Simulation summary

According to HSE06 on r²SCAN geometries, an H atom (of a hydroxyl; nearest O at 0.988 and 2.84 Å; its O has Ga at 1.87 Å (which has 4 O), Ga at 1.91 Å (4 O); H at 1.53 Å) at two interstitial H from a split H2 (charge 0; as one H on metal and a hydroxyl; the metals nearest to either H are Ga at 1.6 Å, Ga at 2.4 Å, Ga at 2.5 Å, Zn at 2.8 Å and Ga at 3.0 Å) in Ga-Zn-O in the amorphous phase (Ga:Zn at. ratio 5:1) (remark: such values missed their lab check, which had only other elements; a learned potential made the glass) has a ²H quadrupolar coupling constant (C_Q) of 0.235 MHz and an asymmetry parameter of the nuclear quadrupole interaction of 0.12.
At the RPBE on r²SCAN geometries level, amorphous Ru37Ta37N26 with one added Ge atom (initially placed in the largest voids and relaxed, averaged over sites) (remark: the same calculation in r2SCAN missed its lab check; a learned potential made the glass; other atoms move most in some hops; single hops understate the barrier to diffusion) shows an E_m of the easiest single hop of 0.95 eV and a saddle-point energy of the lowest-barrier hop relative to bulk Ge of 2.06 eV.
At the LAK on r²SCAN geometries level, GaSb (F-43m) with Be replacing 3.12% of the Ga atoms (5.5×10²⁰ cm⁻³) (periodic impurity array (q = 0), undoped r2SCAN+rVV10 latt. params., w/o SOC) (remark: not checked against measurements) shows a L-valley offset from the conduction band edge in the undoped material of 0.126 eV, a dopant-induced change in the L-valley offset from the conduction band edge of -0.030 eV, an energy separation of the Δ valley at 0.81 ΓX from the conduction band edge in the undoped material of 0.455 eV and a Δ-valley shift with respect to the CB edge due to doping (valley at 0.81 of Γ→X) of -0.037 eV.
According to rev-vdW-DF2//r²SCAN+rVV10, the reaction Si* + 2 BBr3(g) → [2 B in Si's place, with 2 Br adsorbed]* + SiBr4(g) at a top Si atom (originally bonded to 4 O) on amorphous SiO2 containing 1.4 free OH per nm² (periodic surface cell, 1.45 nm² in area) (remark: not checked against measurements; a state may be metastable; another Si also takes a fifth neighbour, which the equation doesn't show; one patch of a glass that a learned potential made; the site is in a strained three-membered ring; the surface is metastable, as it has a lower form) has a reaction energy ΔE of the surface conversion of -3.19 eV.
At the r²SCAN+rVV10 level, the ligand transfer F* + AlCl(CH3)2 → CH3* + AlFCl(CH3), which hands CH3 to a top Zn atom (originally bonded to 5 F; already with 1 CH3 in place of as many F) on (110) facet of ZnF2 (periodic surface cell, 1.65 nm² in area) shows a ΔE_ZPE for the barrier measured from the adsorbed state of 0.00 eV, a difference in zero-point vibrational energy between the transition state and the separated reactants of 0.04 eV and a zero-point energy contribution to the adsorption energy prior to reaction of 0.03 eV.
At the ωB97M-V//r²SCAN+rVV10 level, SiH3(NiPr2) adsorbed on bare β-Si3N4(0001) (coverage 0.67 per nm², intact) (remark: not checked against measurements; the surface is metastable, as it has a lower form; at best metastable, as a reacted form is lower in r2SCAN+rVV10) shows a binding energy to the surface (negative if bound) of -1.79 eV.
At the r²SCAN+rVV10//rev-vdW-DF2 level, the sublimation 1/2 In2(C8H15N2)2(Me)4(s) → InC10H21N2(g) (C8H15N2 has SMILES CC(C)(C)N=C1CCC[N-]1) (molecular crystal, space group P21/c, Z = 4 in the primitive cell, hypothetical structure based on the Al analogue) (remark: the same calculation in rev-vdW-DF2 missed its lab check on differences between like compounds; the real compound may be bridged, and far less volatile) shows a static sublimation energy without vibrational contributions of 116.1 kJ/mol and a ΔH_sub(298 K) estimated as ΔE_static − 2RT of 111.2 kJ/mol.
According to LAK with a full core hole on r²SCAN geometries, an O atom (neighbours Zn at 1.83 Å (which has 3 O), Zn at 2.07 Å (4 O), Zn at 2.08 Å (4 O), Zn at 2.09 Å (4 O); 2.38 Å from the defect) at an O vacancy (charge +2; the missing O was bonded to 1 In and 3 Zn; nearest metals Zn at 2.1 Å, Zn at 2.3 Å, In at 2.6 Å, Zn at 2.9 Å and Zn at 2.9 Å) in In-Zn-O in the amorphous phase (In:Zn at. ratio 1:2) (spectrum broadened by 1 eV, photon energies calibrated using the experimental ZnO peak) (remark: not checked against measurements; a learned potential made the glass) has a cross section at the 1st of 4 maxima in the O K-edge NEXAFS spectrum of 0.84 Mb, an O K-edge absorption cross section at the 2nd of 4 peaks of 0.85 Mb, an O K-edge XAS peak height (absolute cross section, 3rd of 4 peaks) of 0.71 Mb and a maximum cross-section of the 4th of 4 peaks in the O K-edge absorption spectrum of 0.52 Mb.
According to HSE06, the Ca_Hf–F_i center in monoclinic HfO2 [P21/c, no. 14] (spin magnetic moments of 1 and 0 μB in charge states -2 and -3, respectively, metastable in charge state -3) (remark: one charge is never the lowest (negative U)) has a configuration-coordinate difference ΔQ between the q = -2 and q = -3 equilibrium geometries of 3.46 amu^½ Å and a ΔR_max between charge states -2 and -3 of 0.39 Å.
According to PBEsol ΔSCF on HSE06 geometries, an N atom (bonded to 1 Al at 1.89 Å and 3 Ga at 1.95 to 1.96 Å; 3.2 Å from the defect's centre; 1.0 Å into the Al0.25Ga0.75N from the interface at the Ga face (0001) of GaN) at an N vacancy (charge 0; spin moment 1 μB; 1.6 Å into the GaN from the interface at the Ga face (0001) of GaN) in a stack of epitaxial Al0.25Ga0.75N on GaN(0001) with no misfit strain relaxation (remark: atoms' shifts narrowly missed their lab check; one small model of the interface; the alloy is an ordered stand-in; includes this model's interface dipole) has a N 1s initial-state shift with respect to the average binding energy in the interior of the GaN without the defect of -0.13 eV and a final-state contribution to the N 1s binding-energy shift relative to the mean line inside defect-free GaN of -0.07 eV.
According to harmonic transition-state theory on rev-vdW-DF2, Ta(CH3O)5(NH2)* + H* → Ta(CH3O)4(NH2)* + CH3OH* on the N-terminated ε-TaN(10-11) surface (remark: this method missed its lab check on barriers) has a log10 of the forward rate coefficient in s⁻¹ per surface site at 200 °C, for unit coverages of the reactants of -4.8, a log10 of the forward rate coefficient in s⁻¹ per surface site at 300 °C, for unit coverages of the reactants of -1.3 and a log10 of the forward rate coefficient in s⁻¹ per surface site at 400 °C, for unit coverages of the reactants of 1.1.
According to DD-PBE0 on HSE06 geometries, the N_i–N_i center in AlN (charge +1, spin 1/2, about C1 symmetry, nucleus: Al with 4 N at 1.87 to 1.88 Å, 2.66 Å from the atom with the most spin) has a ²⁷Al quadrupolar coupling constant of 5.07 MHz and a net unpaired spin inside the atomic Voronoi polyhedron of 0.006 electrons.
According to r²SCAN+rVV10, isolated Cd atom on a suspended pristine 1T-TiS2 monolayer (as adsorbed) (remark: this method missed its lab check) has a magnitude of z relative to the sheet midplane of 3.26 Å.
At the r²SCAN+rVV10 level, a rearranged form of fluorinated α-Al2O3(1-102), with terminal F and bridging F, after replacing 3.3 O per nm² by 2 F each (1.22 nm² cell) (remark: a rebuilt layer, which a real surface needn't reach) shows an E_vac(modified) − E_vac(unmodified), each relative to the potential deep in the slab of 0.48 eV.
At the harmonic transition-state theory on RPBE//rev-vdW-DF2 level, the reaction Ru(C6H6)(tmm)* → Ru(cyclo[CCHCHCHCHCH])(tmm)* + H* on Ru(0001) precovered with 7.5 NH per nm² (1.59 nm² cell, tmm: trimethylenemethane) (remark: the layer has a lower arrangement that the search missed; the barrier may be too high, as the path starts above the reactants' lowest state; any barrier to entering the layer is left out; may be too fast, as any rise to the separated fragments isn't counted) shows a log10 of the reactive uptake coefficient at 300 °C, excluding site blocking by the layer of -17.9.
At the r2SCAN level, Ti2AlC [P63/mmc] (MAX-phase structure, in tension along [0001], other stresses relaxed) shows a transverse strain ε_⊥ orthogonal to [2-1-10] and the load under an applied tensile strain of 15% of -1.9 %, a transverse strain ε_⊥ orthogonal to [2-1-10] and the load under an applied tensile strain of 17.5% of -2.1 %, a transverse strain ε_⊥ orthogonal to [2-1-10] and the load under an applied tensile strain of 20% of -2.2 %, a transverse strain ε_⊥ orthogonal to [2-1-10] and the load under an applied tensile strain of 22.5% of -2.3 %, a transverse strain ε_⊥ orthogonal to [2-1-10] and the load under an applied tensile strain of 25% of -2.4 % and a transverse strain ε_⊥ orthogonal to [2-1-10] and the load under an applied tensile strain of 27.5% of -2.4 %.